Simulation summary

Calculations on a surface Mo atom (bonded to 10 Mo, and to Ga of the adsorbate; level with the adsorbate-free surface's top heavy atom; one of 3 alike) beside reacted GaMe3 (split into CH3Ga (on Mo) and 2 × CH3 (on Mo)) on adsorbate-free Mo (110) facet (surface coverage 0.89 nm⁻²) with r2SCAN on r2SCAN+rVV10 geometries (remark: other products may be lower) yield a Bader charge of Mo (ground state) of -0.06 e, a Bader charge of Mo (with the core hole, counting its charge) of -0.52 e and a range of the initial-state Mo 3d5/2 shifts over the like atoms (highest less lowest) of 0.19 eV.
Calculations on In-for-Ta substitution in amorphous Ta2N (unweighted average over sites) with RPBE on r2SCAN geometries (remark: not checked against measurements; a learned potential made the glass; only 1 site gave a value; sites were chosen for an easy hop of the host's atom) yield a binding energy to a neighbouring Ta vacancy (positive if they attract) of 0.98 eV.
With HSE06, we obtain for V_O near the a-SiO2/a-InGaZnO4 interface, model 2 (1.8 Å into the amorphous SiO2 from interface 1, total charge 0, reaction: Si-Si + HF → Si-F + H-Si) (remark: one path at one site in one model; may include a change elsewhere in the stack; not checked against measurements) a reverse barrier of 3.79 eV.
With HSE06-D3(BJ)//r2SCAN+rVV10 with a ωB97M-V cluster correction, we obtain for the etch step (*O)3SiF + CF2(g) → (*O)2SiF-CF2-*O (CF2 inserting into the Si-O back bond) on α-cristobalite SiO2(101) with 4.9 single silanols per nm² (1.63 nm² cell) (remark: r2SCAN+rVV10 missed its lab check on barriers) an activation barrier (from the adsorbed state) of 1.02 eV, a transition-state energy (relative to the separated reactants) of 0.61 eV and a reverse barrier of 1.15 eV.
Calculations on an inhibitor layer of butanethiol (bound by BuSH → C4H9S* + ½ H2) on bare Ru(0001) (1.57 nm² cell) with rev-vdW-DF2//r2SCAN+rVV10 (remark: r2SCAN+rVV10 missed its lab check on layers' densities and losses) yield a saturation coverage (until sites run out or further molecules gain over 2.0 eV less than the first) of 5.7 molecules per nm².
Calculations on the Si adatom on Si-terminated MnP-type PdSi(011) (ideal cut, lowest-energy termination) with r²SCAN (remark: this method missed its lab check on pure metals' adatoms; this ideal face wouldn't be stable in equilibrium) yield a migration barrier (along [100]) of 0.71 eV and a migration barrier (across [100]) of 0.68 eV.
Calculations on the reactant complex of the gas-phase reaction MoH2Cp2 + Si(OH)(OSiH3)3 → MoH(OSi(OSiH3)3)Cp2 + H2 (singlet; second reactant: a molecular model of a lone silanol; surface modeled: silica) with ωB97M-V//ωB97X-D3(BJ) (remark: not checked against measurements) yield an enthalpy at 298 K relative to the separated reactants of -49.5 kJ/mol.
Calculations on interstitial N in 2H-MoSe2 [P63/mmc] with r2SCAN+rVV10 (remark: the spin is unsure; a lower state may be missing) yield a unpaired electrons (charge +1) of 0.0, a unpaired electrons (charge 0) of 1, a unpaired electrons (charge -1) of 0.0 and a local moment on the N atom (charge 0, in its PAW sphere) of 0.03 μB.
Calculations on a potassium interstitial in monoclinic HfO2 [P2_1/c, no. 14] (minimum-energy geometry along the jump path) with PBEsol (remark: a rival form or path lies close; not checked against measurements) yield a relaxation volume (charge +1, Fermi level at the valence band top) of 14.5 Å³ and a relaxation volume (charge +1, Fermi level at the conduction band bottom) of 16.0 Å³.
With scalar-relativistic Hartree-Fock, we obtain for an isolated Cl⁰–Sc⁰ atom pair (lowest state found, referenced to the free atoms) (remark: not checked against measurements) an interaction energy (1.6 Å apart) of 5.884 eV, an interaction energy (1.8 Å apart) of 0.247 eV and an interaction energy (2 Å apart) of -2.448 eV.
Calculations on the initial uptake of tricarbonyl(trimethylenemethane)ruthenium after the inhibitor 2,2,6,6-tetramethyl-3,5-heptanedione (enol) (100 Pa; a layer with a one-molecule gap in each cell wherever it stays) on clean ruthenium (0001) versus OH-terminated amorphous SiO2 (4.1 OH/nm²) (gas-phase precursor at a pressure of 10 Pa) with transition-state theory on optB88-vdW//r2SCAN+rVV10 (no better than guessing on published processes) (remark: r2SCAN+rVV10 missed its lab check on sticking probabilities; first steps on ideal surfaces, not a film's selectivity; one patch of a glass that a learned potential made; the reference surface relaxed to a lower form; the slab has a lower form; this approach missed its lab check on selectivity; uptake on Ru(0001) is rough; uptake on SiO2 may be too low) yield a log10 of the uptake rate on Ru(0001) over that on SiO2 (150 °C) of 4.6.
With r2SCAN+rVV10, we obtain for the reaction Hf(NMe2)4 → C8H23HfN4* + H* (by C-H scission; Hf(NMe2)4 = tetrakis(dimethylamido)hafnium) at a full inhibitor layer of methanesulfonic acid (bound by MeSO3H → CH3SO3* + ½ H2; 5.4 per nm²), less one molecule per cell, on bare (111) face of copper (in-plane cell area 1.48 nm²) (remark: an unconfirmed saddle; the inhibitors move aside, over an unknown barrier; the reference layer relaxed to a lower form) a reacting C-H distance at the transition state of 1.47 Å, a reacting H-Cu distance at the transition state of 2.54 Å and a reacting C-Cu distance at the transition state of 3.28 Å.
Calculations on tetrakis(dimethylamido)zirconium adsorbed on a full inhibitor layer of bis(dimethylamino)dimethylsilane (bound by SiMe2(NMe2)2 → SiC4H12N* + C2H6N*; 1.3 per nm²) on bare (110) face of tungsten (in-plane cell area 1.48 nm²) with r2SCAN+rVV10 yield a shortest distance from the molecule's H to an inhibitor's H of 2.20 Å, a height of the precursor's Zr above the undisturbed layer's top heavy atom of 3.1 Å and a net Bader charge of the adsorbed molecule of -0.01 e.
With CCSD(T)//ωB97X-D3(BJ), we obtain for the gas-phase dissociative electron attachment e⁻ + MgH(NMe2) → MgH + NMe2⁻ (remark: not checked against measurements) a thermochemical threshold energy at 0 K of 2.51 eV.
With transition-state theory on ωB97M-V//r2SCAN+rVV10, we obtain for the reaction O-ZnEt* + H2O → O-Zn(OH)* + C2H6 (co-reactant's ligand exchange; following O-H* + ZnEt2 → O-ZnEt* + C2H6; the grafted Zn is bonded to one O and two OH of the surface) on hydroxyl-covered β-Ga2O3(010) surface bearing 5.8 terminal and 5.8 bridging OH groups nm⁻² (in-plane supercell area 1.37 nm²) (remark: r2SCAN+rVV10 missed its lab check on barriers; the barrier may be largely the molecule's release from another site) a log10 of the rate constant of crossing the barrier in s⁻¹ (from the adsorbed state, 300 °C) of 8.1 and a log10 of the rate constant of crossing the barrier in s⁻¹ (from the adsorbed state, 400 °C) of 8.8.
Calculations on Cu substituting for Si at the Σ11 (113)[1-10] symmetric tilt grain boundary in fluorite NiSi2 (substituting for Si 0.8 Å from the boundary plane, one solute atom per 0.72 nm²) with r²SCAN (remark: not checked against measurements; the solute relaxes over 1 Å off that site) yield a segregation energy from a substitutional site in bulk NiSi2 (negative if bound) of 0.32 eV.